DFT results

amorphous InGaZnO4 of low density (4.75 g/cm³), O atom (bonded to 2 In and 2 Zn; 3.33 Å from the defect) at an O vacancy holding one H (charge -1; as H on metal; the missing O was bonded to 2 In and 1 Ga; nearest metals Ga at 1.9 Å, In at 2.0 Å, In at 2.2 Å, Zn at 3.3 Å and Zn at 3.4 Å); HSE06 on r2SCAN geometries (remark: such values missed their lab check; a learned potential made the glass; the structure isn't a minimum in HSE06; metals trap two of the electrons, and in HSE06 such forms are almost never as stable as charge +1); ¹⁷O QCC (C_Q) 4.50 MHz